Relaxed structures from a DFT study of the gas-phase protolysis NiCp(NO) + HI → NiI(NO) + CpH

They can include metastable forms and fragments. Learned potentials proposed many of the starting structures.

A free molecule (1 I, 1 N, 1 Ni and 1 O atoms, singlet), relaxed in ωB97X-D3(BJ):
4
pbc="F F F"
Ni 0.451 0.162 -0.215
I 2.478 0.916 -1.198
N -0.973 -0.36 0.47
O -1.957 -0.718 0.942

The products' complex (5 C, 6 H, 1 I, 1 N, 1 Ni and 1 O atoms, singlet), relaxed in ωB97X-D3(BJ):
15
pbc="F F F"
Ni 0.374 -1.046 0.961
C 0.851 1.44 -0.691
H 1.716 2.033 -0.993
C 0.262 0.339 -1.529
H -0.225 0.761 -2.429
C -0.794 -0.247 -0.621
H -1.524 -0.99 -0.948
C -0.906 0.55 0.509
H -1.733 0.548 1.222
C 0.157 1.579 0.46
H 0.349 2.307 1.25
N -0.582 -1.952 2.172
O -1.418 -2.739 2.123
I 2.462 -2.193 0.388
H 1.01 -0.391 -1.876
